rhombohedral Hf3Ti2N5 [R-3m], uniaxial [11-20] strain of -0.5% by DFT (PBE) → volume 10.9 Å³/atom
scheelite-type HfGeO4, uniaxial [100] strain of -1.5% by DFT (PBE) (remark: doubtful) → electron effective mass 0.72 m_e